We ran r2SCAN on Al$_{9}$Ni$_{3}$Dy (#155) and found that its mean Bader basin volume (Dy) is 16.5 Å³, its mean Bader basin volume (Ni) is 29.3 Å³ and its mean Bader basin volume (Al) is 11.0 Å³.
We ran r2SCAN+rVV10 on Nb$_{2}$PbTl$_{2}$O$_{7}$ (#12) and found that its mean Bader basin volume (Tl) is 26.1 Å³, its mean Bader basin volume (Pb) is 18.8 Å³, its mean Bader basin volume (Nb) is 8.9 Å³ and its mean Bader basin volume (O) is 13.0 Å³.
When GaMnCs$_{2}$S$_{4}$ (#70) is calculated with r2SCAN+rVV10, the mean Bader basin volume (Cs) is 38.9 Å³, the mean Bader basin volume (Mn) is 12.4 Å³, the mean Bader basin volume (Ga) is 12.6 Å³ and the mean Bader basin volume (S) is 34.9 Å³.
We ran r2SCAN on YTlK$_{2}$O$_{4}$ (#10) and found that its mean Bader basin volume (K) is 18.1 Å³, its mean Bader basin volume (Tl) is 16.8 Å³, its mean Bader basin volume (Y) is 12.6 Å³ and its mean Bader basin volume (O) is 15.3 Å³.
We ran r2SCAN on IrPdLiF$_{6}$ (#163) and found that its mean Bader basin volume (Li) is 2.8 Å³, its mean Bader basin volume (Pd) is 15.2 Å³, its mean Bader basin volume (Ir) is 13.7 Å³ and its mean Bader basin volume (F) is 12.7 Å³.
When H$_{9}$Si$_{3}$N (#2) is calculated with r2SCAN+rVV10, the mean Bader basin volume (N) is 19.1 Å³, the mean Bader basin volume (H) is 12.6 Å³ and the mean Bader basin volume (Si) is 5.3 Å³.
We ran r2SCAN+rVV10 on Sn$_{5}$Te$_{6}$ (#12) and found that its mean Bader basin volume (Sn) is 24.3 Å³ and its mean Bader basin volume (Te) is 38.7 Å³.
When MnNaGeF$_{5}$ (#15) is calculated with r2SCAN+U, the mean Bader basin volume (Na) is 8.9 Å³, the mean Bader basin volume (Mn) is 10.2 Å³, the mean Bader basin volume (Ge) is 17.2 Å³ and the mean Bader basin volume (F) is 16.7 Å³.
We ran r2SCAN on GdBaB$_{12}$ (#123) and found that its mean Bader basin volume (Ba) is 21.3 Å³, its mean Bader basin volume (Gd) is 17.1 Å³ and its mean Bader basin volume (B) is 9.0 Å³.
We ran r2SCAN on NbTi$_{3}$Sb (#2) and found that its mean Bader basin volume (Ti) is 13.9 Å³, its mean Bader basin volume (Nb) is 21.0 Å³ and its mean Bader basin volume (Sb) is 27.5 Å³.
We ran r2SCAN on Bi$_{2}$PtS (#166) and found that its mean Bader basin volume (Pt) is 24.8 Å³, its mean Bader basin volume (Bi) is 23.1 Å³ and its mean Bader basin volume (S) is 25.1 Å³.
When Ga₈CoTb₂ (P4/mmm, no. 123) is calculated with r2SCAN, the mean Bader basin volume (Tb) is 16.4 Å³, the mean Bader basin volume (Co) is 14.0 Å³ and the mean Bader basin volume (Ga) is 18.5 Å³.
When Ni$_{2}$ZrB$_{2}$ (#139) is calculated with r2SCAN, the mean Bader basin volume (Zr) is 11.6 Å³, the mean Bader basin volume (Ni) is 10.7 Å³ and the mean Bader basin volume (B) is 9.2 Å³.
We ran r2SCAN on CuAgS$_{2}$ (#47) and found that its mean Bader basin volume (Ag) is 20.3 Å³, its mean Bader basin volume (Cu) is 14.6 Å³ and its mean Bader basin volume (S) is 22.9 Å³.
We ran r2SCAN on In$_{2}$NbHf (#123) and found that its mean Bader basin volume (Hf) is 16.7 Å³, its mean Bader basin volume (Nb) is 19.8 Å³ and its mean Bader basin volume (In) is 22.4 Å³.
When Pt$_{3}$Pd$_{3}$Mg$_{2}$ (#47) is calculated with r2SCAN, the mean Bader basin volume (Mg) is 5.1 Å³, the mean Bader basin volume (Pd) is 17.1 Å³ and the mean Bader basin volume (Pt) is 19.9 Å³.
When C$_{11}$H$_{14}$ClNO$_{3}$S (#2) is calculated with r2SCAN+rVV10, the mean Bader basin volume (C) is 9.6 Å³, the mean Bader basin volume (H) is 6.3 Å³, the mean Bader basin volume (O) is 18.2 Å³, the mean Bader basin volume (N) is 13.4 Å³, the mean Bader basin volume (S) is 5.6 Å³ and the mean Bader basin volume (Cl) is 29.9 Å³.
We ran r2SCAN on CrZrSi (#129) and found that its mean Bader basin volume (Zr) is 15.3 Å³, its mean Bader basin volume (Cr) is 12.8 Å³ and its mean Bader basin volume (Si) is 21.7 Å³.
We ran r2SCAN on OsRb$_{2}$CsO$_{4}$ (#119) and found that its mean Bader basin volume (Cs) is 31.8 Å³, its mean Bader basin volume (Rb) is 26.0 Å³, its mean Bader basin volume (Os) is 20.5 Å³ and its mean Bader basin volume (O) is 16.3 Å³.
When CsCeAuTe3 (Cmcm) is calculated with r2SCAN+rVV10, the mean Bader basin volume (Cs) is 37.9 Å³, the mean Bader basin volume (Ce) is 20.8 Å³, the mean Bader basin volume (Au) is 26.6 Å³ and the mean Bader basin volume (Te) is 42.3 Å³.
We ran r2SCAN on LaYCo2 (Amm2) and found that its mean Bader basin volume (La) is 25.7 Å³, its mean Bader basin volume (Y) is 18.9 Å³ and its mean Bader basin volume (Co) is 23.6 Å³.
We ran r2SCAN+U+rVV10 on Mn$_{3}$Cs$_{4}$Cl$_{10}$ (#139) and found that its mean Bader basin volume (Cs) is 35.8 Å³, its mean Bader basin volume (Mn) is 11.3 Å³ and its mean Bader basin volume (Cl) is 29.9 Å³.
We ran r2SCAN on ZnYSi (#187) and found that its mean Bader basin volume (Y) is 16.1 Å³, its mean Bader basin volume (Zn) is 18.9 Å³ and its mean Bader basin volume (Si) is 23.7 Å³.
When BiSn$_{4}$In (#12) is calculated with r2SCAN, the mean Bader basin volume (In) is 26.6 Å³, the mean Bader basin volume (Sn) is 28.5 Å³ and the mean Bader basin volume (Bi) is 32.2 Å³.
We ran r2SCAN+U on FeRaF$_{6}$ (#12) and found that its mean Bader basin volume (Ra) is 26.4 Å³, its mean Bader basin volume (Fe) is 6.3 Å³ and its mean Bader basin volume (F) is 14.3 Å³.
When SnTi$_{5}$Sb$_{2}$ (#140) is calculated with r2SCAN, the mean Bader basin volume (Ti) is 13.0 Å³, the mean Bader basin volume (Sn) is 26.0 Å³ and the mean Bader basin volume (Sb) is 29.1 Å³.
We ran r2SCAN+rVV10 on C$_{19}$H$_{17}$BrO$_{2}$ (#4) and found that its mean Bader basin volume (C) is 10.3 Å³, its mean Bader basin volume (H) is 6.7 Å³, its mean Bader basin volume (O) is 16.4 Å³ and its mean Bader basin volume (Br) is 37.0 Å³.
We ran r2SCAN on InPd$_{8}$Ba$_{3}$ (#160) and found that its mean Bader basin volume (Ba) is 22.6 Å³, its mean Bader basin volume (Pd) is 19.8 Å³ and its mean Bader basin volume (In) is 21.4 Å³.
When Ga$_{2}$Pd$_{2}$MgLa (#164) is calculated with r2SCAN, the mean Bader basin volume (La) is 24.1 Å³, the mean Bader basin volume (Mg) is 5.7 Å³, the mean Bader basin volume (Pd) is 24.3 Å³ and the mean Bader basin volume (Ga) is 20.1 Å³.
We ran r2SCAN+rVV10 on TlInSnBr6 (P312) and found that its mean Bader basin volume (Tl) is 33.1 Å³, its mean Bader basin volume (In) is 15.3 Å³, its mean Bader basin volume (Sn) is 23.9 Å³ and its mean Bader basin volume (Br) is 39.8 Å³.
We ran r2SCAN on Sc7Ru2Se2 (Imm2) and found that its mean Bader basin volume (Sc) is 13.1 Å³, its mean Bader basin volume (Ru) is 35.5 Å³ and its mean Bader basin volume (Se) is 29.4 Å³.
We ran r2SCAN+rVV10 on Hg$_{2}$SiF$_{5}$ (#8) and found that its mean Bader basin volume (Hg) is 27.5 Å³, its mean Bader basin volume (Si) is 2.5 Å³ and its mean Bader basin volume (F) is 15.7 Å³.